rhombohedral Ti<sub>5</sub>Al<sub>2</sub>C<sub>3</sub> [R-3m] ((0001) in-plane biaxial strain of +3%, no out-of-plane cell relaxation) was studied in PBEsol, where its DOS near E<sub>F</sub> (about ±0.2 eV) equals 0.321 states/eV per atom, its total energy per atom referenced to zero strain equals 28.40 meV per atom and its average in-plane stress (σ<sub>xx</sub> + σ<sub>yy</sub>)/2 (tensile > 0) equals 11.15 GPa.